Formula; Space group; Case; Method; Remark; Calculated band gap [eV]; observed
Pt2Co3Mn3; P4mm, no. 99; +2% biaxial (001) strain at constant perpendicular cell length; r2SCAN; not the ground state; 0.00; -
NaLiCu2Se2; P4mm; -; GW (G0W0 from PBE); -; 0.86; -
PbCsBr2I; P4/mmm, no. 123; biaxially strained by +0.8% in the (100) plane; PBEsol; -; 1.28; -
sphalerite-type CdSe; -; at 2 gigapascals; r2SCAN; -; 1.10; CdSe (sphalerite, F-43m) at ambient pressure: band gap = 1.7 eV (300 K, direct)
LiBS2; R3m, no. 160; -; HSE06@PBE; -; 2.01; -
C5Si7; P3m1, no. 156; -; TPSS; -; 0.00; -
thortveitite-type In2Ge2O7; -; at 5 gigapascals; PBE0@PBE; -; 4.50; In2Ge2O7 (C2/m) at ambient pressure: band gap = 4.43 eV
LiNaTe2; P6_3/mmc, no. 194; -; HSE06; -; 0.62; -
rhombohedral GaF3; -; -; HSE06@PBE; -; 7.01; band gap = 9.8 eV
AlLuO3; P6_3/mmc, no. 194; biaxially strained by -0.5% in the (10-10) plane; PBEsol; -; 3.40; -
MoNiGe4; R-3m; -; LAK; -; 0.00; -
Zr2TiHfS8; C222, no. 21; biaxially strained by +1.5% in the (100) plane; GFN1-xTB (tight binding); -; 0.57; -